Calculated properties

r2SCAN+rVV10 predicts that Sn$_3$GeTe$_4$ (space group Cm) has a ρ$_{calc}$ of 6.32 g/cm3, an energy relative to the most stable decomposition products of 13 meV/atom and an energy of cohesion of 3.28 eV atom⁻¹. r2SCAN gives HfNbSi$_2$ (space group P2$_1$/m) a ρ$_{calc}$ of 8.46 g/cm3, an energy relative to the most stable decomposition products of 76 meV/atom, an energy of cohesion of 6.26 eV atom⁻¹ and a DOS at the Fermi level of 0.46 per eV per atom. r2SCAN gives CrTa5N3 (space group Cm) a ρ$_{calc}$ of 14.29 g/cm3, an energy of cohesion of 7.29 eV atom⁻¹ and a DOS at the Fermi level of 0.40 per eV per atom. Measurements on SrC2 (tetragonal, I4/mmm) find a density of 3.2 g/cm³. r2SCAN gives SrC2-II (space group C2/c) a ρ$_{calc}$ of 3.21 g/cm3, an energy relative to the most stable decomposition products of 7 meV/atom and an energy of cohesion of 5.82 eV atom⁻¹. r2SCAN+rVV10 predicts that Li$_2$C$_2$O$_4$·10H$_2$O (space group C2/m) has a ρ$_{calc}$ of 1.50 g/cm3, an energy relative to the most stable decomposition products of 55 meV/atom and an energy of cohesion of 3.94 eV atom⁻¹. r2SCAN gives Hf$_3$O$_4$H$_4$ (space group I4/mmm) a ρ$_{calc}$ of 10.58 g/cm3, an energy relative to the most stable decomposition products of 171 meV/atom and an energy of cohesion of 5.67 eV atom⁻¹. PBEsol gives Ti5Co2AgC5 (space group Pmma) a ρ$_{calc}$ of 6.27 g/cm3, an energy relative to the most stable decomposition products of 115 meV/atom and a DOS at the Fermi level of 0.40 per eV per atom. r2SCAN+U gives Cu$_3$FeGaRh$_3$O$_9$ (space group P3m1) a ρ$_{calc}$ of 6.57 g/cm3 and an energy relative to the most stable decomposition products of 25 meV/atom. r2SCAN gives MnFeAl$_{10}$ (space group P312) a ρ$_{calc}$ of 3.57 g/cm3, an energy relative to the most stable decomposition products of 76 meV/atom, an energy of cohesion of 3.73 eV atom⁻¹ and a DOS at the Fermi level of 0.30 per eV per atom. r2SCAN+rVV10 predicts that Bi$_2$NiS$_5$ (space group P-1) has a ρ$_{calc}$ of 5.80 g/cm3, an energy relative to the most stable decomposition products of 87 meV/atom, an energy of cohesion of 3.54 eV atom⁻¹ and a DOS at the Fermi level of 0.04 per eV per atom. As measured, LaAl2 (Fd-3m) has a density of 4.74 g/cm³ (X-ray density). r2SCAN gives lanthanum dialuminide (space group P4$_2$/mmc) a ρ$_{calc}$ of 4.15 g/cm3, an energy relative to the most stable decomposition products of 33 meV/atom, an energy of cohesion of 4.21 eV atom⁻¹ and a DOS at the Fermi level of 0.66 per eV per atom. r2SCAN+rVV10 gives NbCo$_3$P$_2$ (space group Pmn2$_1$) a ρ$_{calc}$ of 7.88 g/cm3, an energy relative to the most stable decomposition products of 27 meV/atom, an energy of cohesion of 5.48 eV atom⁻¹ and a DOS at the Fermi level of 0.30 per eV per atom. r2SCAN gives Cu$_8$Bi (space group P2$_1$/c) a ρ$_{calc}$ of 9.34 g/cm3, an energy relative to the most stable decomposition products of 21 meV/atom, an energy of cohesion of 3.69 eV atom⁻¹ and a DOS at the Fermi level of 0.29 per eV per atom. r2SCAN+rVV10 predicts that MgRu$_2$Se$_5$ (space group C2/m) has a ρ$_{calc}$ of 6.68 g/cm3, an energy relative to the most stable decomposition products of 182 meV/atom and an energy of cohesion of 4.19 eV atom⁻¹. r2SCAN gives Ca$_3$Zr$_2$As$_3$ (space group I4/mmm) a ρ$_{calc}$ of 4.34 g/cm3, an energy of cohesion of 4.44 eV atom⁻¹ and a DOS at the Fermi level of 0.559 per eV per atom. r2SCAN predicts that MgMoCo (space group Pc) has a ρ$_{calc}$ of 6.09 g/cm3, an energy relative to the most stable decomposition products of 61 meV/atom, an energy of cohesion of 3.96 eV atom⁻¹ and a DOS at the Fermi level of 0.57 per eV per atom. PBEsol predicts that NaSrNbVO$_6$ (space group Fdd2) has a ρ$_{calc}$ of 5.03 g/cm3, an energy relative to the most stable decomposition products of 32 meV/atom and a DOS at the Fermi level of 0.19 per eV per atom. r2SCAN+rVV10 gives VAg2As2 (space group C2/m) a ρ$_{calc}$ of 8.19 g/cm3, an energy relative to the most stable decomposition products of 140 meV/atom, an energy of cohesion of 3.62 eV atom⁻¹ and a DOS at the Fermi level of 0.29 per eV per atom. r2SCAN+U predicts that Be$_4$Ni$_3$Al$_5$O$_{16}$ (space group P1) has a ρ$_{calc}$ of 4.29 g/cm3 and an energy relative to the most stable decomposition products of 39 meV/atom. r2SCAN predicts that IrSi$_2$ (space group Fm-3m) has a ρ$_{calc}$ of 9.02 g/cm3, an energy of cohesion of 6.02 eV atom⁻¹ and a DOS at the Fermi level of 0.305 per eV per atom. When FeS (NiAs type, P63/mmc) is measured, the cohesive energy is 4.14 eV per atom. When FeS (hexagonal) is measured, the density is 4.84 g/cm³. r2SCAN+rVV10 gives ferrous sulfide (space group I-4m2) a ρ$_{calc}$ of 3.94 g/cm3 and an energy of cohesion of 4.48 eV atom⁻¹. r2SCAN gives Ba2CuTaTe5 (space group Cmcm) a ρ$_{calc}$ of 5.74 g/cm3, an energy relative to the most stable decomposition products of 141 meV/atom and an energy of cohesion of 4.03 eV atom⁻¹. r2SCAN predicts that Ba2Ga2Se5 (space group Pbca) has a ρ$_{calc}$ of 5.08 g/cm3 and an energy of cohesion of 4.02 eV atom⁻¹. r2SCAN+U gives RbCuCoO$_2$ (space group P2$_1$) a ρ$_{calc}$ of 4.25 g/cm3.